First-principles data

At the r2SCAN+rVV10 level, HfGeO4 (hafnium germanate) (space group P-421m, no. 113) shows a hole mass (harmonic mean over directions) of 1.982 m_e. At the optB88-vdW level, La2AgP2O (space group C2/m, no. 12) (remark: doubtful: the gap is so narrow that the bands may be inverted) shows a hole mass (harmonic mean over directions) of 0.640 m_e. According to PBEsol, MgZnGe2P4 (space group I-4, no. 82) has a hole mass (harmonic mean over directions) of 0.227 m_e, a shear modulus (Hill average) of 38.55 GPa, a Young's modulus (Hill average) of 98.79 GPa, an elastic constant C11 of 111.8 GPa and an elastic constant C12 of 56.21 GPa. At the r2SCAN+D3(BJ)-ATM level, YSc2AlO6 (space group R3, no. 146) shows a hole mass (harmonic mean over directions) of 1.571 m_e, a highest zone-centre vibration of the computed cell of 672.3 cm⁻¹ and an energy of mixing from YSc3O6 and YAl3O6 in the R-3 structure of 15.53 meV/atom.